Q: What does DFT (r2SCAN) give for the point defect Mo(i) in ordered Ga0.25Al0.75P (space group P-43m) (alloy with an ordered atomic arrangement)?
A: The molybdenum Bader net charge at a total defect charge of +3 is 0.80 e, the molybdenum Bader net charge at a total defect charge of +2 is 0.53 e, the molybdenum Bader net charge at a total defect charge of +1 is 0.22 e and the molybdenum Bader net charge at a total defect charge of 0 is -0.05 e.